Calculated properties

Q: What does DFT-LDA give for BaSrPb₂Sb₂O (space group Imm2, orthorhombic) (remark: doubtful: the cell and its end members may not have kept one structure)?
A: The mixing energy relative to BaSr₃Sb₂O and BaPb₃Sb₂O in the I4mm structure is -42.88 meV per atom.